With r2SCAN, we obtain for Ti₄AlC₃ (P6₃/mmc, #194) a mean interband ε″ (800–2500 nm) of 26.
Calculations on In₂RhS₄ (Imma, #74) with r2SCAN yield a mean interband ε″ (800–2500 nm) of 8.2.
With r2SCAN, we obtain for Y₄RhS₃ (Cmmm, #65) a mean interband ε″ (800–2500 nm) of 19.
With r2SCAN, we obtain for ErTiGe (P4/nmm, #129) a mean interband ε″ (800–2500 nm) of 19.
With r2SCAN, we obtain for YRh₃P (I4mm, #107) a mean interband ε″ (800–2500 nm) of 45.
Calculations on ZrTiNi (P4/nmm, #129) with r2SCAN yield a mean interband ε″ (800–2500 nm) of 31.
With r2SCAN, we obtain for CeRhPbH₂ (P6₃/mmc, #194) a mean interband ε″ (800–2500 nm) of 21.
Calculations on AgTeSe₂ (Pmn2₁, #31) with r2SCAN+rVV10 yield a mean interband ε″ (800–2500 nm) of 6.1.
Calculations on Ca₃CuGa₃Ge₂ (P6̄2m, #189) with r2SCAN yield a mean interband ε″ (800–2500 nm) of 28.
With r2SCAN, we obtain for YRu₂B₂ (Fddd, #70) a mean interband ε″ (800–2500 nm) of 23.
Calculations on Hf₂Ga₃ (Fdd2, #43) with r2SCAN yield a mean interband ε″ (800–2500 nm) of 30.
With r2SCAN, we obtain for Zr₃NiRu₂Ga₃ (P6̄2m, #189) a mean interband ε″ (800–2500 nm) of 37.
With r2SCAN, we obtain for Mg₃Ni₂Pd (P4/mmm, #123) a mean interband ε″ (800–2500 nm) of 26.
Calculations on VFe₆Si (P4/mmm, #123) with r2SCAN yield a mean interband ε″ (800–2500 nm) of 44.
With r2SCAN, we obtain for LuCuAs₂ (P4/nmm, #129) a mean interband ε″ (800–2500 nm) of 16.
With r2SCAN, we obtain for La₄Pt₇ (C222, #21) a mean interband ε″ (800–2500 nm) of 29.